Simulation summary

compound, case, method, remark, result
reaction Ru(dmbd)(CO)3* → Ru(CH3C(CH)C(CH2)CH3)(CO)3* + H* on Ru(0001) precovered with 7.5 H per nm², "1.59 nm² cell, dmbd: 2,3-dimethylbutadiene", r²SCAN+rVV10//rev-vdW-DF2, the same calculation in rev-vdW-DF2 missed its lab check on clean surfaces' barriers; a ligand is bound by another atom than usual; DFT didn't follow the whole path, activation barrier from the adsorbed reactant 0.40 eV
the reaction CH2NC* → CH2* + CN* on Al/Co-terminated CoAl(110), -, RPBE//rev-vdW-DF2, "the program warned about an electronic state; the barrier may be far too high, as the path may not begin at the reactant's lowest pose", activation barrier from the adsorbed reactant 0.87 eV
CHCHCHCO* dissociation to CHCHCHC* + O* at the (111) surface of copper, -, RPBE//rev-vdW-DF2, -, activation barrier from the adsorbed reactant 1.66 eV
the reaction Ti(NH3)F* → Ti(NH3)* + F* on N/Ti-terminated TiN(100), -, rev-vdW-DF2, this method missed its lab check; the top lies below the separated reactants or products, activation barrier from the adsorbed reactant 0.79 eV
the reaction Ta(NH3)I* → Ta(NH3)* + I* on N-terminated ε-TaN(10-11), -, rev-vdW-DF2, this method missed its lab check, activation barrier from the adsorbed reactant 0.25 eV
C₂H₅* dissociation to C₂H₄* + H* at the (111) surface of iridium, -, RPBE//rev-vdW-DF2, -, activation barrier from the adsorbed reactant 0.57 eV
CH₂C(O)CHC(CH)O* dissociation to CH₂C(O)CHC(C)O* + H* at the (211) surface of rhodium, -, optB88-vdW//rev-vdW-DF2, the same calculation in rev-vdW-DF2 missed its lab check, activation barrier from the adsorbed reactant 0.69 eV
dissociation of adsorbed AlBrI into adsorbed AlI and Br on the Al/Sc-terminated Al₃Sc(111) surface, -, optB88-vdW//rev-vdW-DF2, the same calculation in rev-vdW-DF2 missed its lab check, activation barrier from the adsorbed reactant 0.15 eV
surface decomposition of OSiO* to SiO* + O* on the Al termination of Al₃Ta(110), -, optB88-vdW//rev-vdW-DF2, "the same calculation in rev-vdW-DF2 missed its lab check; the surface itself rearranges; only an estimate, as no saddle converged; the top lies below the separated reactants or products", activation barrier from the adsorbed reactant 0.39 eV
dissociation of adsorbed AlCl₂ into adsorbed AlCl and Cl on the Al/Rh-terminated RhAl(110) surface, -, optB88-vdW//rev-vdW-DF2, the same calculation in rev-vdW-DF2 missed its lab check, activation barrier from the adsorbed reactant 0.17 eV
surface decomposition of SiH₂F* to SiHF* + H* on the Si termination of NiSi₂(111), -, r²SCAN+rVV10//rev-vdW-DF2, the same calculation in rev-vdW-DF2 missed its lab check, activation barrier from the adsorbed reactant 0.71 eV
reaction SiHOCH(CH2N(CH3)2)(CH3)* → dmap* + SiH* on Ni/Si-terminated NiSi(010) (axes b < a < c), dmap: 1-dimethylamino-2-propoxide, optB88-vdW//rev-vdW-DF2, the same calculation in rev-vdW-DF2 missed its lab check, activation barrier from the adsorbed reactant 0.09 eV
the reaction CHNH2* → CNH2* + H* on Si-terminated C54-TiSi2(111), -, rev-vdW-DF2, this method missed its lab check, activation barrier from the adsorbed reactant 0.86 eV
SiCl₃OC(CH₃)(CHC(CH₃)(O))* → acac* + SiCl₃* on Co/Si-terminated CoSi(100), acac: acetylacetonate, r²SCAN+rVV10//rev-vdW-DF2, "the same calculation in rev-vdW-DF2 missed its lab check; a lower, chelated state may have been missed; only an estimate, as no saddle converged; the slab's lower magnetic state isn't used", activation barrier from the adsorbed reactant 0.84 eV
Al(CH₃)₂F* dissociation to Al(CH₃)₂* + F* at the (111) surface of molybdenum, -, r²SCAN+rVV10//rev-vdW-DF2, the same calculation in rev-vdW-DF2 missed its lab check, activation barrier from the adsorbed reactant 0.86 eV; energy of the transition state relative to the gas-phase reactant -2.72 eV
elementary step Ir(CH₂CHCH₂)(CO)₃* → Ir(CO)₃* + CH₂CHCH₂* on Si-terminated IrSi(011) (b < a < c setting), -, RPBE//rev-vdW-DF2, -, activation barrier from the adsorbed reactant 0.08 eV; energy of the transition state relative to the gas-phase reactant -0.94 eV
reaction Sc(CH3NC(CH3)NCH2)* → Sc* + CH3NC(CH3)NCH2* on Sc/Si-terminated ScSi(010) (axes c < a < b), -, RPBE//rev-vdW-DF2, the program warned about an electronic state, activation barrier from the adsorbed reactant 1.56 eV
"surface reaction Al(CH₃)Br₂_ads → AlBr₂_ads + CH₃_ads on Al₃Ti(110), Al termination", -, RPBE//rev-vdW-DF2, -, activation barrier from the adsorbed reactant 0.38 eV; energy of the transition state relative to the gas-phase reactant -0.61 eV
the reaction CH2C(OH)CHCO* → CH2C(O)CHCO* + H* on Ni(111), -, optB88-vdW//rev-vdW-DF2, the same calculation in rev-vdW-DF2 missed its lab check, activation barrier from the adsorbed reactant 0.69 eV; energy of the transition state relative to the gas-phase reactant -1.63 eV
the reaction AlH2(CH3CH(CH3)O)* → AlH2* + CH3CH(CH3)O* on Al-terminated γ-TiAl(110), -, r²SCAN+rVV10//rev-vdW-DF2, the same calculation in rev-vdW-DF2 missed its lab check; the slab's lower magnetic state isn't used, activation barrier from the adsorbed reactant 0.61 eV; energy of the transition state relative to the gas-phase reactant -2.06 eV
CH₃CH(CH₃)NC(CH₃)N_ads → CH₃CH(CH₃)NCCH₃_ads + N_ads on aluminum-terminated theta-phase CuAl₂(001), -, r²SCAN+rVV10//rev-vdW-DF2, the same calculation in rev-vdW-DF2 missed its lab check, activation barrier from the adsorbed reactant 1.15 eV
surface decomposition of SiBr₂I₂* to SiBrI₂* + Br* on the Si termination of NbSi₂(101̄2), -, rev-vdW-DF2, this method missed its lab check; further bonds break past the saddle, activation barrier from the adsorbed reactant 0.07 eV; energy of the transition state relative to the gas-phase reactant -0.71 eV
"SiFI* → SiI* + F* step on the Si-terminated RhSi(011) slab (MnP prototype, axes b < a < c)", -, RPBE//rev-vdW-DF2, -, activation barrier from the adsorbed reactant 0.52 eV